Crystal & Case & Method & Remark & Result \\
\hline
SiGe (F-43m) with Al on 1.56% of the Ge sites (3.7×10²⁰ cm⁻³) & ordered alloy, periodic array of neutral dopants, at the undoped r2SCAN lattice, no spin-orbit coupling & r2SCAN & the same calculation in HSE06 missed its lab check & computed change in the band gap (undoped host with as many holes in jellium) 0.008 eV; optical effective mass (undoped host with as many holes in jellium) 0.299 m_e; unscreened plasma energy (undoped host with as many holes in jellium) 1.30 eV \\
4H-SiC:Ga (P63mc, [Ga] = 1.3×10²¹ cm⁻³, 2.78% of Si sites) & periodically repeated neutral dopants, h site coordinated by 4 C, r2SCAN lattice constants of the pristine host, site symmetry 3m, no SOC & HSE06 on r²SCAN geometries & this method missed its lab check; another form is close in energy, and other methods may prefer it & computed change in the band gap (undoped host with as many holes in jellium) -0.039 eV; optical effective mass (undoped host with as many holes in jellium) 0.962 m_e; unscreened plasma energy (undoped host with as many holes in jellium) 1.39 eV \\
GaN:Se (P6₃mc) with [Se] = 9.2×10²⁰ cm⁻³ (2.08% of N sites) & without spin-orbit coupling, periodic arrangement of neutral dopant atoms, undoped bulk r2SCAN cell dimensions & HSE06 on r²SCAN geometries & this method missed its lab check & computed change in the band gap (undoped host with as many electrons in jellium) -0.102 eV; rise of the absorption edge (undoped host with as many electrons in jellium) 1.250 eV; optical effective mass (undoped host with as many electrons in jellium) 0.399 m_e; unscreened plasma energy (undoped host with as many electrons in jellium) 1.78 eV \\
2H-WS$_{2}$:As (P63/mmc, 6.25% S-site substitution, [As] = 2.3×10²¹ cm⁻³) & non-SOC calculation, bulk layered phase, ordered array of charge-neutral dopants, undoped lattice constants from r2SCAN+rVV10 & TASK on r²SCAN+rVV10 geometries & the same calculation in HSE06 missed its lab check & computed change in the band gap (undoped host with as many holes in jellium) 0.011 eV; optical effective mass (undoped host with as many holes in jellium) 0.839 m_e; unscreened plasma energy (undoped host with as many holes in jellium) 1.94 eV \\
2H-MoSe2 (P63/mmc) with P on 2.08% of the Se sites (6.7×10²⁰ cm⁻³) & bulk layered crystal, periodic array of neutral dopants, at the undoped r2SCAN+rVV10 lattice, no spin-orbit coupling & r²SCAN on r²SCAN+rVV10 geometries & the same calculation in HSE06 missed its lab check & computed change in the band gap (undoped host with as many holes in jellium) 0.009 eV \\
GaAs (F-43m) with Se on 6.25% of the As sites (1.4×10²¹ cm⁻³) & periodic array of neutral dopants, at the undoped r2SCAN lattice, no spin-orbit coupling & TASK on r²SCAN geometries & the same calculation in HSE06 missed its lab check & computed change in the band gap (undoped host with as many electrons in jellium) -0.020 eV \\
4H polytype of SiC (P6₃mc) in which antimony occupies 1.56% of the silicon sites (7.6×10²⁰ dopants per cm³) & periodically repeated neutral dopants, h site coordinated by 4 C, r2SCAN lattice constants of the pristine host, site symmetry 3m, no SOC & TASK on r²SCAN geometries & the same calculation in HSE06 missed its lab check; another form is close in energy, and other methods may prefer it & computed change in the band gap (undoped host with as many electrons in jellium) -0.020 eV; optical effective mass (undoped host with as many electrons in jellium) 0.407 m_e; unscreened plasma energy (undoped host with as many electrons in jellium) 1.60 eV \\
ZnO (P63mc) with B on 2.78% of the Zn sites (1.2×10²¹ cm⁻³) & periodic array of neutral dopants, at the undoped r2SCAN lattice, no spin-orbit coupling & LAK on r²SCAN geometries & the same calculation in HSE06 missed its lab check & computed change in the band gap (undoped host with as many electrons in jellium) -0.009 eV; rise of the absorption edge (undoped host with as many electrons in jellium) 1.313 eV; optical effective mass (undoped host with as many electrons in jellium) 0.469 m_e; unscreened plasma energy (undoped host with as many electrons in jellium) 1.86 eV \\
Bi-substituted SiGe (F-43m, 0.926% Bi occupancy on the Ge site, 2.2×10²⁰ cm⁻³) & non-SOC calculation, ordered alloy host at its undoped r2SCAN lattice constants, periodic neutral impurity array & TASK on r²SCAN geometries & the same calculation in HSE06 missed its lab check & computed change in the band gap (undoped host with as many electrons in jellium) -0.008 eV; optical effective mass (undoped host with as many electrons in jellium) 0.306 m_e; unscreened plasma energy (undoped host with as many electrons in jellium) 0.989 eV \\
V-substituted 2H-MoSe$_{2}$ (P63/mmc, 3.12% of Mo replaced, N_V = 5.0×10²⁰ cm⁻³) & non-SOC calculation, bulk layered phase, ordered array of charge-neutral dopants, undoped lattice constants from r2SCAN+rVV10 & LAK on r²SCAN+rVV10 geometries & the same calculation in HSE06 missed its lab check & computed change in the band gap (undoped host with as many holes in jellium) 0.002 eV \\
Ge-substituted β-Ga$_{2}$O$_{3}$ (C2/m, Ge on Ga sites, Ge/(Ge+Ga) = 4.17 at.%, 1.6×10²¹ cm⁻³) & neutral dopant in a periodic supercell, site coordinated by 4 O, undoped r2SCAN lattice parameters, C$_{s}$ site symmetry, without SOC & r2SCAN & the same calculation in HSE06 missed its lab check; another form is close in energy, and other methods may prefer it & computed change in the band gap (undoped host with as many electrons in jellium) -0.020 eV; rise of the absorption edge (undoped host with as many electrons in jellium) 1.356 eV; optical effective mass (undoped host with as many electrons in jellium) 0.483 m_e; unscreened plasma energy (undoped host with as many electrons in jellium) 2.13 eV \\
P63mc ZnO containing 2.6×10²¹ cm⁻³ of Mo_Zn substitutional defects (6.25% of Zn sites) & without spin-orbit coupling, periodic arrangement of neutral dopant atoms, undoped bulk r2SCAN cell dimensions & LAK on r²SCAN geometries & the same calculation in HSE06 missed its lab check & computed change in the band gap (undoped host with as many electrons in jellium) -0.026 eV; rise of the absorption edge (undoped host with as many electrons in jellium) 1.948 eV; optical effective mass (undoped host with as many electrons in jellium) 0.579 m_e; unscreened plasma energy (undoped host with as many electrons in jellium) 2.51 eV \\